DFT results

We ran r²SCAN on BaAu4Al8Si (space group I4/mmm) and found that its mean atomic volume is 19.3 Å³/atom.

We ran r²SCAN on ThZr2Sn (space group Cmcm) and found that its mean atomic volume is 26.8 Å³/atom.